DFT results

## TaC, (110)-oriented slab, approx. thickness 8 Å, Nb instead of the outermost Ta
r²SCAN results
electron work function: 3.7 eV

## Bi4Te3Se3, neutral Te vacancy (3-fold site) in a sheet, 20-atom cell
HSE06 results
calculated width of the largest electronic gap close to EF: 0.811 eV
calculated HOMO-LUMO energy gap ΔEHL: 0.811 eV

## In3GaAl2As6 (Pm)
r²SCAN+D3(BJ) results
remark: doubtful: it includes the strain energy of another functional's geometry
energy of mixing ΔE_mix (reference states: In2AlAs3 and Ga2AlAs3, both in space group Pm): 14.21 meV/atom

## ordered Ga1.5Al0.5O3 (R3), neutral V(Al) defect, supercell of 40 atoms
r²SCAN results
total magnetic moment per cell: 3 μ_B
largest local magnetic moment (spin contribution): 0.527 μ_B

## (100)-oriented BaScO2I surface (Cmcm), d_slab = 6.0 Å
PBEsol results
ionization energy: 6.0 eV

## InAlO3 (R3m)
r²SCAN results
conduction-band effective mass: 0.28 m₀

## Ta6Mo (C2/m), (001) surface, 14.5 Å film
PBEsol results
electron work function: 3.9 eV

## HfPtS2Se2 (Pm), neutral Pt(Hf) defect, 24-atom supercell, referenced to the pure elements
r²SCAN+D3(BJ) results
defect formation enthalpy ΔHf: 3.6 eV